formula & system & functional & remark & gas-phase electronic part of the Gibbs energy barrier at 25 °C [kJ/mol] & continuum solvation part of the Gibbs energy barrier at 25 °C [kJ/mol] & zero-point part of the Gibbs energy barrier at 25 °C [kJ/mol] & thermal enthalpy part of the Gibbs energy barrier at 25 °C [kJ/mol] & entropic (-TΔS) part of the Gibbs energy barrier at 25 °C [kJ/mol] \\
\hline
the aqueous cleavage of the Si-N bond of Si(OH)3-NHSiH3 (a cluster model of silicon nitride) by acid hydrolysis with H3O⁺ & 4 further explicit waters, etchant at 1 mol/L, associative path & ωB97M-V/SMD//B3LYP-D4 & this method missed its lab check; ωB97M-V's Si-N barriers are far below those from measured etch rates & -57.5 & 15.5 & 16.5 & -5.6 & 64.5 \\
the aqueous cleavage of the B-O bond of B(OH)F-OSi(OH)3 (a cluster model of borosilicate glass) by water (helped by NH3) & 3 further explicit waters, etchant at 1 mol/L, associative path & ωB97M-V/SMD//B3LYP-D4 & this method missed its lab check & 65.7 & -0.9 & -7.0 & 1.5 & -5.2 \\